DFT results

In3Ga2P2Sb3 in R3m, +1% uniaxial strain along [0001] by HSE06 hybrid DFT -> calculated band gap 0.00 eV
tetragonal TiAgCu2 in I4/mmm, using the TiRhCu2 cell parameters by DFT (PBEsol) (remark: doubtful) -> Drude plasma energy (along c) 2.039 eV